Tris(cyclopentadienyl)lanthanum adsorbed on amorphous SiO2 surface bearing 4.1 OH groups per nm² (cell footprint 1.45 nm²) was studied in transition-state theory on HSE06-D3(BJ)//r2SCAN+rVV10 (remark: not checked against measurements; one patch of a glass that a learned potential made; the slab has a lower form), where its k_B T² d ln k_des/dT for molecular desorption at 250 °C equals 1.49 eV, its log10[k_des,mol (s⁻¹)] at 150 °C equals 0.2, its log10[k_des,mol (s⁻¹)] at 250 °C equals 3.6, its log10[k_des,mol (s⁻¹)] at 350 °C equals 5.9 and its log10[k_des,mol (s⁻¹)] at 450 °C equals 7.5.